First-principles data

Compound; System; Theory; Remark; Result
wurtzite Al0.67Sc0.33N alloyed with In at 2.08% of the cation sites; zero stress, single Al31Sc16InN48 SQS, lowest-energy unconstrained switching path found, 48 f.u. reversed; PBEsol; not checked against measurements; ferroelectric switching barrier 64.4 meV per formula unit
calcium-doped ZrO2 in the polar Pca2_1 phase, Ca on 3.12% of cation sites with compensating V_O on 1.56% of O sites; (111) film with ε_xx = ε_yy = +2% in the film plane, one Zr31CaO63 SQS supercell, homogeneous reversal via space group Pbcm, O atoms traversing the cation planes; HSE06 on r2SCAN+rVV10 geometries; not checked against measurements; ferroelectric switching barrier 168.1 meV per formula unit
scandium-doped ZrO2 in the polar Pca2_1 phase, Sc on 6.25% of cation sites with compensating V_O on 1.56% of O sites; (111) thin film, in-plane biaxial strain -1%, one Zr30Sc2O63 quasirandom supercell, homogeneous ferroelectric switching along the polar/spacer layer-exchange path; PBEsol; not checked against measurements; "ferroelectric switching barrier 37.8 meV per formula unit; total energy change on polarization reversal with the dopant configuration frozen 16.4 meV per formula unit; ferroelectric polarization P_s along c, half of the total reversal 2P_s 52.5 μC/cm²"
cadmium-doped Hf0.5Zr0.5O2 in the polar Pca2_1 phase, Cd on 9.38% of cation sites with compensating V_O on 4.69% of O sites; zero stress, single Zr15Hf14Cd3O61 SQS, lowest-energy unconstrained switching path found, 32 f.u. reversed; HSE06 on r2SCAN+rVV10 geometries; "not checked against measurements; the polar phase is strongly distorted; a more distorted form of the stress-free polar phase is lower; the saddle is unconfirmed"; ferroelectric switching barrier 77.4 meV per formula unit
polar orthorhombic (Pca21) HfO2 with La on 6.25% of the cation sites and F on 3.12% of the anion sites; stress-free, one quasi-random Hf30La2O62F2 cell, uniform polarization reversal with the polar and spacer layers swapping roles; HSE06 on r2SCAN+rVV10 geometries; "not checked against measurements; may be too low, as this method's own top may lie elsewhere"; ferroelectric switching barrier 42.2 meV per formula unit
Zr-doped polar orthorhombic HfO2 (Pca2₁) with Zr on 50% of cation sites; σ = 0, Hf16Zr16O64 SQS (one configuration), homogeneous P reversal through Pbcm, O anions traversing the metal planes; PBEsol; not checked against measurements; "ferroelectric switching barrier 152.3 meV per formula unit; total energy change on polarization reversal with the dopant configuration frozen 0.0 meV per formula unit; ferroelectric polarization P_s along c, half of the total reversal 2P_s 66.9 μC/cm²"
wurtzite AlN with B on 8.33% of the cation sites and Lu on 8.33% of the cation sites; stress-free, one quasi-random Al40B4Lu4N48 cell, lowest unconstrained path found for polarization reversal in 48 formula units; r2SCAN+rVV10; not checked against measurements; ferroelectric switching barrier 78.8 meV per formula unit
wurtzite AlN alloyed with Ga at 66.7% of the cation sites; zero stress, single Ga32Al16N48 SQS, lowest-energy unconstrained switching path found, 48 f.u. reversed; PBEsol; not checked against measurements; ferroelectric switching barrier 107.4 meV per formula unit
wurtzite-structure AlN containing 25 at.% magnesium and 12.5 at.% tantalum relative to total cations; zero stress, single Al30Mg12Ta6N48 SQS, lowest-energy unconstrained switching path found, 48 f.u. reversed; r2SCAN; not checked against measurements; ferroelectric switching barrier 68.3 meV per formula unit
wurtzite ZnO alloyed with Mg at 50% of the cation sites; (0001) film, biaxial strain ε = -1%, one Zn24Mg24O48 quasirandom cell, lowest-lying unconstrained +P to −P path found, 48 f.u.; LDA; not checked against measurements; ferroelectric switching barrier 62.3 meV per formula unit
lutetium-doped HfO2 in the polar Pca2_1 phase, Lu on 6.25% of cation sites with compensating V_O on 1.56% of O sites; σ = 0, Hf30Lu2O63 SQS (one configuration), homogeneous P reversal through Pbcm, O anions traversing the metal planes; HSE06 on r2SCAN+rVV10 geometries; not checked against measurements; ferroelectric switching barrier 197.8 meV per formula unit
aluminum-doped ZrO2 in the polar Pca2_1 phase, Al on 6.25% of cation sites with compensating V_O on 1.56% of O sites; (111) film with ε_xx = ε_yy = -1% in the film plane, one Zr30Al2O63 SQS supercell, homogeneous reversal via space group Pbcm, O atoms traversing the cation planes; PBEsol; "not checked against measurements; the polar phase is strongly distorted"; "ferroelectric switching barrier 120.8 meV per formula unit; total energy change on polarization reversal with the dopant configuration frozen 11.2 meV per formula unit; ferroelectric polarization P_s along c, half of the total reversal 2P_s 72.9 μC/cm²"
strontium-doped HfO2 in the polar Pca2_1 phase, Sr on 3.12% of cation sites with compensating V_O on 1.56% of O sites; (001) film with ε_xx = ε_yy = 0% in the film plane, one Hf31SrO63 SQS supercell, homogeneous reversal via space group Pbcm, O atoms traversing the cation planes; LDA; not checked against measurements; "ferroelectric switching barrier 160.1 meV per formula unit; total energy change on polarization reversal with the dopant configuration frozen -0.2 meV per formula unit; ferroelectric polarization P_s along c, half of the total reversal 2P_s 65.4 μC/cm²"
wurtzite GaN alloyed with B at 4.17% of the cation sites; zero stress, single Ga46B2N48 SQS, lowest-energy unconstrained switching path found, 48 f.u. reversed; LDA; not checked against measurements; ferroelectric switching barrier 115.5 meV per formula unit
polar orthorhombic (Pca21) HfO2 with Ti on 3.12% of the cation sites; stress-free, one quasi-random Hf31TiO64 cell, uniform polarization reversal through the tetragonal structure; r2SCAN+rVV10; not checked against measurements; "ferroelectric switching barrier 78.0 meV per formula unit; total energy change on polarization reversal with the dopant configuration frozen 0.0 meV per formula unit; ferroelectric polarization P_s along c, half of the total reversal 2P_s 54.1 μC/cm²"
scandium-doped Hf0.5Zr0.5O2 in the polar Pca2_1 phase, Sc on 6.25% of cation sites with compensating V_O on 1.56% of O sites; (111) thin film, in-plane biaxial strain -3%, one Hf15Zr15Sc2O63 quasirandom supercell, homogeneous ferroelectric switching along the polar/spacer layer-exchange path; r2SCAN; not checked against measurements; "ferroelectric switching barrier 39.5 meV per formula unit; total energy change on polarization reversal with the dopant configuration frozen 20.3 meV per formula unit; ferroelectric polarization P_s along c, half of the total reversal 2P_s 54.0 μC/cm²"
polar orthorhombic (Pca21) Hf0.5Zr0.5O2 with Mg on 3.12% of the cation sites and compensating vacancies on 1.56% of the O sites; (001) film at -2% biaxial strain, one quasi-random Zr16Hf15MgO63 cell, uniform polarization reversal with the polar and spacer layers swapping roles; r2SCAN+rVV10; not checked against measurements; "ferroelectric switching barrier 63.1 meV per formula unit; total energy change on polarization reversal with the dopant configuration frozen 24.9 meV per formula unit; ferroelectric polarization P_s along c, half of the total reversal 2P_s 56.5 μC/cm²"
gadolinium-doped Hf0.5Zr0.5O2 in the polar Pca2_1 phase, Gd on 6.25% of cation sites with compensating V_O on 1.56% of O sites; (111) film, biaxial strain ε = +3%, one Hf15Zr15Gd2O63 quasirandom cell, lowest-lying unconstrained +P to −P path found, 32 f.u.; r2SCAN+rVV10; not checked against measurements; ferroelectric switching barrier 12.1 meV per formula unit
gallium-doped HfO2 in the polar Pca2_1 phase, Ga on 18.8% of cation sites with compensating V_O on 4.69% of O sites; σ = 0, Hf26Ga6O61 SQS (one configuration), homogeneous P reversal through Pbcm, O anions traversing the metal planes; HSE06 on r2SCAN+rVV10 geometries; not checked against measurements; ferroelectric switching barrier 200.8 meV per formula unit
barium-doped ZrO2 in the polar Pca2_1 phase, Ba on 3.12% of cation sites with compensating V_O on 1.56% of O sites; biaxially strained (+2%) (001) film, single Zr31BaO63 SQS, coherent polarization reversal through the tetragonal structure; LDA; "not checked against measurements; the tetragonal structure is no minimum here, so the path may pass by others"; "ferroelectric switching barrier 42.5 meV per formula unit; total energy change on polarization reversal with the dopant configuration frozen 34.7 meV per formula unit; ferroelectric polarization P_s along c, half of the total reversal 2P_s 44.5 μC/cm²"
Ti-doped polar orthorhombic Hf0.5Zr0.5O2 (Pca2₁) with Ti on 12.5% of cation sites; unstressed, one Hf14Zr14Ti4O64 SQS, uniform polarization inversion, polar → tetragonal → reversed polar; PBEsol; "not checked against measurements; the tetragonal structure is distorted"; "ferroelectric switching barrier 50.3 meV per formula unit; total energy change on polarization reversal with the dopant configuration frozen 2.7 meV per formula unit; ferroelectric polarization P_s along c, half of the total reversal 2P_s 54.5 μC/cm²"
Sn-doped polar orthorhombic ZrO2 (Pca2₁) with Sn on 6.25% of cation sites; σ = 0, Zr30Sn2O64 SQS (one configuration), homogeneous P reversal through Pbcm, O anions traversing the metal planes; r2SCAN+rVV10; not checked against measurements; "ferroelectric switching barrier 129.5 meV per formula unit; total energy change on polarization reversal with the dopant configuration frozen 0.2 meV per formula unit; ferroelectric polarization P_s along c, half of the total reversal 2P_s 68.5 μC/cm²"
wurtzite AlN alloyed with Er at 16.7% of the cation sites; zero stress, single Al40Er8N48 SQS, lowest-energy unconstrained switching path found, 48 f.u. reversed; LDA; not checked against measurements; ferroelectric switching barrier 71.0 meV per formula unit
polar orthorhombic (Pca21) HfO2 with Y on 6.25% of the cation sites and F on 3.12% of the anion sites; unstressed, one Hf30Y2O62F2 SQS, uniform polarization inversion, polar → tetragonal → reversed polar; r2SCAN; "not checked against measurements; the tetragonal structure is distorted"; "ferroelectric switching barrier 78.2 meV per formula unit; total energy change on polarization reversal with the dopant configuration frozen 11.4 meV per formula unit; ferroelectric polarization P_s along c, half of the total reversal 2P_s 48.4 μC/cm²"
wurtzite Al0.67Sc0.33N with Mg on 8.33% of the cation sites and O on 8.33% of the anion sites; stress-free, one quasi-random Al28Sc16Mg4N44O4 cell, uniform polarization reversal through the layered hexagonal structure; r2SCAN; not checked against measurements; "ferroelectric switching barrier 83.2 meV per formula unit; total energy change on polarization reversal with the dopant configuration frozen 15.7 meV per formula unit"
barium-doped HfO2 in the polar Pca2_1 phase, Ba on 3.12% of cation sites with compensating V_O on 1.56% of O sites; σ = 0, Hf31BaO63 SQS (one configuration), homogeneous P reversal through Pbcm, O anions traversing the metal planes; PBEsol; not checked against measurements; "ferroelectric switching barrier 157.8 meV per formula unit; total energy change on polarization reversal with the dopant configuration frozen -0.1 meV per formula unit; ferroelectric polarization P_s along c, half of the total reversal 2P_s 64.9 μC/cm²"
polar orthorhombic (Pca21) ZrO2 with Sm on 6.25% of the cation sites and compensating vacancies on 1.56% of the O sites; stress-free, one quasi-random Zr30Sm2O63 cell, uniform polarization reversal with oxygen crossing the cation planes, through Pbcm; r2SCAN; not checked against measurements; "ferroelectric switching barrier 138.4 meV per formula unit; total energy change on polarization reversal with the dopant configuration frozen 3.8 meV per formula unit; ferroelectric polarization P_s along c, half of the total reversal 2P_s 67.6 μC/cm²"
wurtzite-structure GaN containing 16.7 at.% magnesium and 8.33 at.% niobium relative to total cations; zero stress, one Ga36Mg8Nb4N48 SQS supercell, coherent switching path through the planar layered-hexagonal structure; LDA; not checked against measurements; "ferroelectric switching barrier 302.4 meV per formula unit; total energy change on polarization reversal with the dopant configuration frozen 4.5 meV per formula unit; ferroelectric polarization P_s along c, half of the total reversal 2P_s 131.0 μC/cm²"
wurtzite Al0.67Sc0.33N co-doped with Be on 4.17% of cation sites and O on 4.17% of anion sites; zero stress, single Al30Sc16Be2N46O2 SQS, lowest-energy unconstrained switching path found, 48 f.u. reversed; r2SCAN+rVV10; not checked against measurements; ferroelectric switching barrier 57.5 meV per formula unit
wurtzite AlN doped with In (16.7% of all cation sites), with the dopants filling adjacent c-planes in sequence; Al40In8N48 cell relaxed to zero stress, spatially uniform P reversal passing through the layered hexagonal configuration; r2SCAN; not checked against measurements; "ferroelectric switching barrier 331.5 meV per formula unit; total energy change on polarization reversal with the dopant configuration frozen 0.1 meV per formula unit; ferroelectric polarization P_s along c, half of the total reversal 2P_s 132.3 μC/cm²"
Sn-doped polar orthorhombic HfO2 (Pca2₁) with Sn on 12.5% of cation sites; σ = 0, Hf28Sn4O64 SQS (one configuration), homogeneous P reversal through Pbcm, O anions traversing the metal planes; r2SCAN; not checked against measurements; "ferroelectric switching barrier 179.8 meV per formula unit; total energy change on polarization reversal with the dopant configuration frozen 0.3 meV per formula unit; ferroelectric polarization P_s along c, half of the total reversal 2P_s 73.8 μC/cm²"
polar o-ZrO2 co-doped on the cation sublattice with Sc (3.12%) and Ta (3.12%); stress-free boundary conditions, one quasirandom Zr30ScTaO64 simulation cell, whole-cell polarization switching that swaps polar and spacer layers; HSE06 on r2SCAN+rVV10 geometries; "not checked against measurements; may be too low, as this method's own top may lie elsewhere; another path to the same state is lower"; ferroelectric switching barrier 44.9 meV per formula unit